Simulation summary

Formula  Case  Theory  Remark  IAO atomic charge of tungsten in the electronic ground state [e]
all-amorphous HfO2-on-In3GaZn2O8 stack  added W atom (bonded to 6 O at 1.78 to 2.21 Å; 3.0 Å into the amorphous In3GaZn2O8 from the interface) at W on In's site with added H (charge +4; 4.5 Å into the amorphous In3GaZn2O8 from the interface) in a stack  HSE06  one small model of the interface; includes a wider rearrangement of the stack  2.02